Computed values

Co5Ni3Ge4 in Pmm2 by vdW-DF => DOS near E_F (about ±0.4 eV) 0.875 states/eV per atom, maximum spin magnetic moment on a single atom 0.001 μ_B